Computed values

| formula | space group | system | theory | remark | result |
|---|---|---|---|---|---|
| β-NiAl | - | under biaxial strain of +1.6% in the (110) plane, other dimensions fixed | EAM (force field) | - | lowest optical phonon frequency at Γ (imaginary shown as negative) 298.0 1/cm |
| PtAl7 | Cmmm, no. 65 | - | PBE | - | volume per atom 15.9 A^3/atom |
| MnCo6Pt | P4/mmm, no. 123 | under biaxial strain of +1.5% in the (100) plane, other dimensions fixed | MACE-MPA-0 (machine-learned potential) | - | energy relative to the unstrained structure 5.622 meV atom⁻¹; mean in-plane stress (negative in compression) 4.945 GPa |
| BaSrNBr | R3m, no. 160 | - | SevenNet-l3i5 (machine-learned potential) | - | volume per atom 27.6 A^3/atom |
| SnCdS2 | P4mm, no. 99 | - | rSCAN | doubtful | DOS within ~0.2 eV of E_F 0.067 states/eV per atom |
| Cd3PAs | P-6m2 | - | SevenNet-l3i5 (machine-learned potential) | - | E_f -0.01 eV per atom |
| Ag2Cu3NiSn2 | Amm2, no. 38 | under biaxial strain of -2% in the (001) plane | PBEsol | - | length of lattice vector a 4.282 Å; lattice parameter b 5.400 Å; cell length c 10.32 Å; crystal density 9.773 g/cm³; mean nearest-neighbour distance 2.629 Å; distance from nickel to the closest atom in its first coordination shell 2.624 Å |
| Pt7NiGe3Si5 | Pm, no. 6 | under biaxial strain of +1.2% in the (001) plane | PBEsol | - | volume per atom 15.2 A^3/atom |